Compound; Symmetry; System; Theory; Remark; Result
BaNd2BeO5; P21/c; -; r2SCAN shifted to the HSE06 gap; 4f levels left out; "optical absorption edge at 1 μm⁻¹ (direct transitions only) 5.85 eV; computed optical absorption onset relative to Eg 0.43 eV; optical absorption edge at 10 μm⁻¹ (direct transitions only) 6.25 eV; direct optical absorption coefficient α at λ = 589 nm 0.00 per μm; ideal solar cell efficiency for a 0.5 μm thick absorber with direct absorption only 0.0 %"
Ir₅FeMg₂Si₂; P4/mbm; -; r²SCAN; -; heat of formation -0.50 eV/atom
SnCrMgLaO₆; Pc; Sn-119 Mossbauer data; r²SCAN; -; "tin isomer shift referenced to SnO₂ or CaSnO₃ 0.16 mm/s; electric quadrupole splitting at the tin nucleus -0.23 mm/s; EFG Vzz (Sn) 2.69 ×10²¹ V/m²; η of the EFG at Sn 0.42"
BiTlBa; P3m1; -; r2SCAN+rVV10 shifted to the HSE06 gap; -; "long-wavelength refractive index 4.43; high-frequency dielectric constant 19.6; n at 589 nm 3.98; optical birefringence (λ → ∞) 0.840; 589 nm birefringence 0.264; optical absorption edge at 1 μm⁻¹ (direct transitions only) 1.04 eV"
Mn₂NbV₃P₆O₂₄; P1; -; r2SCAN+U; -; net spin moment 0.00 μB per atom
Ca2Ag2Au; C2/m; -; r²SCAN; -; N(EF) 0.40 per eV per atom
Cu₂Tm₂O₅; Pna2₁; -; r²SCAN; -; electron effective mass 9.50 mₑ
Ba₈PN₃Br₄; R-3m; -; r2SCAN+rVV10; -; "n(Br 4p) per atom summed over filled states 5.7; band center ε_4p − E_VBM of occupied Br states -4.21 eV"